Compound; Space group; System; Functional; Remark; Substitution energy [eV]
LaPt4Zn; F-43m; Ag substituting for Pt, 1 in 16; HSE06; -; 1.1
trirutile MgBi2O6; -; Te substitutional on Bi, 1 out of 8; r2SCAN; -; -1.1
Cs2ZnSnTe4; I-42m; Pb substituting for Sn, 1 in 4; r2SCAN; -; 0.5
atokite (Pd3Sn); -; Sc substitutional on Pd, 1 out of 24; LDA; doubtful: it includes the strain energy of another functional's geometry; -1.2
InGa3PAs3; P3m1; Te substituting for P, 1 in 4; r²SCAN+SOC; doubtful: it includes the strain energy of another functional's geometry; 0.8
TiMo3Si2C6; P3m1; B substitutional on C (site 5 of 6), 1 out of 24; r²SCAN+SOC; doubtful: the cells may differ in a second way, such as a distortion that only some of them made, so their differences needn't come from the stated change; 0.6
NbPd2Al3; P4/mmm; vanadium substitutional on Nb, 1 out of 4; MACE-MPA-0 (machine-learned potential); -; 0.5
tetragonal lead titanate; -; Ru substitutional on Pb, 1 out of 8; r²SCAN+rVV10; -; 3.3
Hg5Zn3Te8; P1; Al substitutional on Zn (site 2 of 3), 1 out of 6; r²SCAN+D4+SOC; doubtful: it includes the strain energy of another functional's geometry; 0.8
TiAu4; C2/m; Pb substitutional on Au, 1 out of 24; vdW-DF-cx; doubtful: it includes the strain energy of another functional's geometry; 1.9
Zr3Pd4; R-3; Ni substituting for Pd (site 2 of 3), 1 in 16; BEEF-vdW; -; 0.8
Ti5Si; Cmmm; Mo substitutional on Ti (site 1 of 3), 1 out of 30; MS-PBEl; doubtful: it includes the strain energy of another functional's geometry; 0.2
Ba2MgH6; Fm-3m; Sb substitutional on Mg, 1 out of 8; PBEsol; -; 4.5
Ba2GaBi5; I4mm; Al substitutional on Ga, 1 out of 4; HSE06; doubtful; 0.2
TaRhAl2; P4/mmm; W substitutional on Ta, 1 out of 8; TPSS; doubtful: it includes the strain energy of another functional's geometry; 0.9
Pb2CdS2Se; I4/mmm; Al substituting for Pb, 1 in 10; HSE06; -; -0.1